third transition state for NH$_3$-assisted hydrolysis of the Si–N bond in the silicon nitride cluster model Si(NH$_2$)(OH)$_2$-N(SiH$_3$)$_2$ in aqueous solution, 3 further explicit waters, etchant at 1 mol/L, associative path; at this point: H transfer
functional: ωB97M-V/SMD//B3LYP-D4
Wiberg bond order between the central Si and the leaving N: 0.47
q$_{IAO}$(central Si): 1.81 e
net atomic charge of the leaving N from IAO population analysis: -1.18 e

third intermediate (INT3) in the aqueous cleavage of the Si-N bond of Si(NH$_2$)$_2$F-N(SiH$_3$)$_2$, a silicon nitride cluster model, by the H$_2$PO$_4$⁻ anion, 3 further explicit waters, etchant at 1 mol/L, associative path; at this point: adduct
functional: ωB97M-V/SMD//B3LYP-D4
Wiberg bond order between the central Si and the leaving N: 0.60
q$_{IAO}$(central Si): 1.78 e
net atomic charge of the leaving N from IAO population analysis: -1.32 e

intermediate 2 for HF/H$_3$O⁺ cleavage of the Si–N bond of Si(NH$_2$)$_3$–NHSiF$_3$, a cluster model of silicon nitride, in water, 3 further explicit waters, etchant at 1 mol/L, its parts already together, associative path; at this point: adduct
functional: ωB97M-V/SMD//B3LYP-D4
Wiberg bond order between the central Si and the leaving N: 0.74
Wiberg bond index of the newly formed Si–F bond: 0.48

fourth first-order saddle point for rupture of the Si-N bond of the SiF$_3$-NHCH$_3$ cluster (a model of SiCN) by HF$_2$⁻ in aqueous solution, 3 further explicit waters, etchant at 1 mol/L, associative path; at this point: Si-N breaks
functional: ωB97M-V/SMD//B3LYP-D4
Wiberg bond order between the central Si and the leaving N: 0.07
q$_{IAO}$(central Si): 2.06 e
net atomic charge of the leaving N from IAO population analysis: -0.67 e

second transition state of the wet acid etch step breaking the Si-N bond of the silicon nitride cluster SiF$_3$-NHSi(NH$_2$)$_3$ with H$_3$O⁺ in water, 3 further explicit waters, etchant at 1 mol/L, associative path; at this point: H transfer
functional: ωB97M-V/SMD//B3LYP-D4
Wiberg bond order between the central Si and the leaving N: 0.73
q$_{IAO}$(central Si): 1.98 e
net atomic charge of the leaving N from IAO population analysis: -1.19 e

first TS of aqueous OH⁻/N(CH$_3$)$_4$⁺-mediated Si-N bond cleavage in the silicon nitride model cluster Si(OH)$_2$F-NHSiH$_3$, 3 further explicit waters, etchant at 1 mol/L, its parts already together, associative path; at this point: Si-O forms and 2 H transfers
functional: ωB97M-V/SMD//B3LYP-D4
Wiberg bond order between the central Si and the leaving N: 0.76
q$_{IAO}$(central Si): 1.88 e
net atomic charge of the leaving N from IAO population analysis: -1.20 e
forming-bond Si–O Wiberg index: 0.23

first transition state in aqueous cleavage of the Si-N bond of Si(NHSiH$_3$)(NH$_2$)$_2$-NH$_2$ (cluster model of silicon nitride) by H$_3$PO$_4$ with H$_3$O⁺, 3 further explicit waters, etchant at 1 mol/L, its parts already together, associative path; at this point: Si-O forms
functional: ωB97M-V/SMD//B3LYP-D4
Wiberg bond order between the central Si and the leaving N: 0.86
q$_{IAO}$(central Si): 1.78 e
net atomic charge of the leaving N from IAO population analysis: -1.05 e
forming-bond Si–O Wiberg index: 0.15